First-principles data

crystal  case  method  remark  energy relative to the polar orthorhombic Pca2_1 phase [meV per formula unit]
tetragonal (P42/nmc) Hf0.5Zr0.5O2 with La on 12.5% of the cation sites, Ge on 6.25% of the cation sites and compensating vacancies on 3.12% of the O sites  stress-free, one quasi-random Hf13Zr13La4Ge2O62 cell  PBEsol  the same calculation in r2SCAN+rVV10 missed its lab check; the tetragonal cell is distorted, and is tetragonal only on average  -28.4